PBE run on Rb2AuInBr6 (Fm-3m) finished: formation energy per atom = -1.11 eV per atom
MS2 run on SnPbSi3Ge5 (P1) (remark: doubtful: it includes the strain energy of another functional's geometry) finished: formation energy per atom = 0.12 eV per atom
PBE run on Co2NiSi6 (Immm) (remark: doubtful: it includes the strain energy of another functional's geometry) finished: formation energy per atom = -0.44 eV per atom
optB88-vdW run on TiWS3Se (P3m1) finished: formation energy per atom = -1.11 eV per atom
PBE run on PbSnS2 (Imma) (remark: doubtful: it includes the strain energy of another functional's geometry) finished: formation energy per atom = -0.47 eV per atom
MACE-MPA-0 (machine-learned potential) run on In2GaAlSe6 (P-6m2) finished: formation energy per atom = -0.49 eV per atom
PW91 run on In2NP (P3m1) (remark: doubtful: it includes the strain energy of another functional's geometry) finished: formation energy per atom = 0.01 eV per atom
SCAN run on AlIn3As4 (Cm) (remark: doubtful: it includes the strain energy of another functional's geometry) finished: formation energy per atom = -0.37 eV per atom